{"compound": "gas-phase reaction MoH3Cl2 + H2 → MoH4Cl + HCl", "method": "PW6B95-D3(BJ)//ωB97X-D3(BJ)", "remark": "the same calculation in ωB97M-V missed its lab check on transition metals' reaction enthalpies", "ΔrH(298 K) [kJ/mol]": 147.8}
{"compound": "orthorhombic Hf1 O2", "space_group": "Pca21, no. 29", "system": "nitrogen-for-oxygen substitution neighboring a nitrogen-for-oxygen substitution (NO–NO), charge +1, at a 3-fold site of O, C1 symmetry, local vibrational mode: the only one, mainly a stretch of N-N", "method": "RPBE at r2SCAN's lattice", "remark": "its lab check passed, but had no case like this", "harmonic frequency ω [cm^-1]": 1069}
{"compound": "rutile GeO2", "space_group": "P42/mnm", "system": "Al on Ge's site next to Al on Ge's site, charge -1, spin 1/2, about Cs symmetry, nucleus: O with 2 Ge at 1.86 to 1.87 Å and 1 Al at 1.87 Å, 2.65 Å from the atom with the most spin, mean of 2 alike", "method": "HSE06 hybrid DFT", "p-projected spin magnetization within the atom's PAW sphere [electrons]": 0.021}
{"compound": "hexagonal La2O3", "space_group": "P-3m1", "system": "Hf on La's site next to a vacancy of O, charge 0, spin 1/2, on the O site with 4 La at a mean 2.39 Å, about Cs symmetry, nucleus: La with 6 O at 2.34 to 2.76 Å, 3.86 Å from the atom with the most spin", "method": "DD-PBE0 on HSE06 geometries", "remark": "this charge is never the stable one", "net spin within the atom's Voronoi cell [electrons]": 0.106}
{"compound": "monoclinic ZrO2", "space_group": "P21/c", "system": "Al on Zr's site next to Ga on Zr's site, charge -1, spin 1/2, about C1 symmetry, nucleus: Zr with 7 O at 2.05 to 2.35 Å, 4.89 Å from the atom with the most spin", "method": "DD-PBE0 on HSE06 geometries", "remark": "this charge is never the stable one; the isotropic part is numerically unsure by about 3 MHz; the isotropic part lacks core polarization", "isotropic hyperfine parameter a for zirconium-91 [MHz]": -2.45}
{"compound": "alpha-Al2O3", "system": "carbon-for-aluminum substitution neighboring a chlorine-for-oxygen substitution (CAl–ClO), charge +1, spin 1/2, about C1 symmetry, nucleus: C with 3 O at 1.35 to 1.41 Å, part of the defect and with the most spin", "method": "HSE06 hybrid DFT", "smallest-magnitude principal component of the carbon-13 HFC tensor [MHz]": 528, "¹³C hyperfine tensor eigenvalue with the second-largest absolute value [MHz]": 529, "¹³C hyperfine tensor eigenvalue with the largest absolute value [MHz]": 763, "core contribution to A_iso(¹³C) [MHz]": -79.8}
{"compound": "dissociation of adsorbed HCl into Cl* and H* on Ru(0001) at a Cl precoverage of 6.9 nm⁻²", "system": "1.02 nm² surface supercell", "method": "rev-vdW-DF2", "remark": "this method missed its lab check on clean surfaces' barriers; an adsorbed state may be short-lived; the saddle is mainly another motion than the bond's breaking", "transition-state energy relative to the adsorbed reactant [eV]": 0.25}
{"compound": "the reaction SiClN(CH3)2* → N(CH3)2* + SiCl* on Si/Ti-terminated Ti5Si3(0001)", "method": "RPBE//rev-vdW-DF2", "remark": "the program warned about an electronic state", "transition-state energy relative to the adsorbed reactant [eV]": 1.22}